DFT results

- C on O's site near the interface of amorphous Al2O3 on β-Ga2O3(-201), depth 0.8 Å in β-Ga$_{2}$O$_{3}$ (from interface 1): HISS (remark: one site in one model; a metastable level in HSE06; the same calculation in HSE06 missed its lab check) ε(+1/0) − E$_{VBM}$(β-Ga$_{2}$O$_{3}$) 2.44 eV